[r²SCAN] TiMoTaC3 (P3m1, no. 156), 8 GPa: cell volume per atom = 10.3 Å³ per atom
[HSE06+D3] CSe2 (Cmce, no. 64): computed direct band gap = 3.275 eV
[vdW-DF-cx] HfPtO4 (C2/m, no. 12) (remark: doubtful): CBM effective mass = 3.73 m_0
[LDA] PbCd4Te5 (Imm2, no. 44) (remark: doubtful: it includes the strain energy of another functional's geometry): formation energy per atom = -0.26 eV/atom
[HSE06] NpAlGa (P6/mmm, no. 191), P6/mmm chemical order, 40% hetero-pairs: average DOS within approximately ±0.4 eV of the Fermi level = 0.524 states/eV per atom, spin polarisation near the Fermi level = 18.15 %, maximum site-projected spin moment = 3.737 Bohr magnetons
[HSE06] Na2ZrF6 (P-31m, no. 162): computed band-gap energy = 9.37 eV
[GGA-PBEsol] SrZnOTe (P63mc, no. 186): Debye temperature Θ_D from the average sound velocity = 254.0 K
[AM05] V3Cr5 (Im-3m, no. 229) (remark: doubtful: it includes the strain energy of another functional's geometry): formation energy per atom = -0.08 eV/atom